Simulation summary

| crystal | case | functional | remark | log10(k/s⁻¹) from the adsorbed state at 250 °C |
|---|---|---|---|---|
| amorphous SiO2 with 4.1 OH per nm² | reaction O-H* + Ru(chd)(CO)3 → O-Ru(CO)3(chd·H)* (Ru(chd)(CO)3 = tricarbonyl(1,3-cyclohexadiene)ruthenium) at a full inhibitor layer of trimethoxy(propyl)silane (bound by Si(nPr)(OMe)3 + H* → SiC5H13O2* + CH4O; 2.8 per nm²), less one molecule per cell,, 1.45 nm² cell, gas at 10 Pa | transition-state theory on rev-vdW-DF2//r²SCAN+rVV10 | not checked against measurements; one patch of a glass that a learned potential made; the slab has a lower form; with estimated vibrations | -4.0 |